{"compound": "copper vanadium oxide (Cu15V9O32)", "space_group": "C2/m", "method": "r2SCAN", "calculated band gap [eV]": 0.0}